Calculated properties

Task: estimate the r2SCAN result for Fe2CaI8 [P-3m1].
Answer: bulk elastic modulus 9 GPa